First-principles data

Calculations on a neutral vacant S site (VS) (next to 3 Ag and 1 Nb) in NbTaAg6S8 (space group P-4m2) (simulation box of 32 atoms) with r2SCAN meta-GGA yield a mean outward NN displacement Δr around the defect of -0.557 Å and a largest host-atom relaxation distance of 0.836 Å.
With DFT (PBEsol), we obtain for Mg2Ni3In (space group P63/mmc) a volume per atom of 14.8 A^3/atom.
With DFT (PBEsol), we obtain for the (010) CrCoP2 surface (space group P21/m) (slab thickness = 6.1 Å) a work function φ of 4.79 eV.
Calculations on Ga at the Sn position (GaSn) in SnCuPd2 (space group P4/mmm) (1-in-8 replacement) with HISS yield a density of states N(E) averaged over approximately EF ± 0.4 eV of 0.343 states/eV per atom.
With rVV10, we obtain for a sheet of CeH2P2O6 (space group P-3m1) (3 layers) a cleavage energy of 0.30 J/m^2.
With GAM, we obtain for the (110) Al5In surface (space group P4/mmm) (slab thickness = 4.2 Å) an E_surf of 1.49 J/m^2.
With HISS+SOC, we obtain for an ultrathin sheet of YPSe4 an ionization energy of 6.91 eV.
Calculations on the (110) Ni8Sb surface (space group I4/mmm) (slab thickness = 10.6 Å) with DFT (PBEsol) yield a density of states N(E) averaged over approximately EF ± 0.2 eV of 1.572 states/eV per atom, a spin polarisation near the Fermi level of -48.68 % and a maximum local spin moment of 0.371 Bohr magnetons.
With PET-OMAD-S (machine-learned potential), we obtain for Ag5Pt3 (space group P4/mmm) a K0 of 151 GPa.
With r²SCAN+rVV10, we obtain for In substituting for Pb in MgPbF6 (space group R-3) (1 in 4) an energy of substitution of 0.75 eV.
With HSE06 hybrid DFT, we obtain for a (101) surface slab of TiHfSi (thickness ≈ 10 Å, indices referred to the ordered cell, Ta substituted for the outermost Ti) a density of states N(E) averaged over approximately EF ± 0.2 eV of 0.642 states/eV per atom.
Calculations on a neutral vacant Ta site (VTa) in Ru3Ta (space group P63/mmc) (Ru-rich case, periodic cell with 24 atoms) with optB88-vdW (remark: doubtful: it includes the strain energy of another functional's geometry) yield a formation energy of 2.53 eV.